Simulation summary

1. Zn2BC2 in I4/mmm: HSE ΔH$_f$ 0.72 eV per atom
2. Mg2AgGaTe4 in I-42m: GGA-PBEsol ΔH$_f$ -0.51 eV per atom